Computed values

monoclinic Y3Ru2Zn4 [C2/m, No. 12], (001) plane strained biaxially by +2% by PET-OMat-S (machine-learned potential) → strain energy per atom 5.705 meV/atom, average in-plane normal stress (+ tensile, − compressive) 2.336 GPa
monoclinic BiAs7S12 [Pm, No. 6], ε_biax = +1.6% in the (010) plane, all other strains zero by rVV10 → strain energy per atom 1.808 meV/atom, average in-plane normal stress (+ tensile, − compressive) 0.736 GPa
Ba2LaTaO6 [P21/c], +2.25% shear strain between [001] and [010] by MACE-MPA-0 (machine-learned potential) → strain energy per atom 0.904 meV/atom, shear stress 0.764 GPa
μ-Mo6Co7, uniaxially strained by +2.4% along [0001], zero transverse strain by SevenNet-0 (machine-learned potential) → strain energy per atom 8.077 meV/atom, tension-positive uniaxial stress 8.022 GPa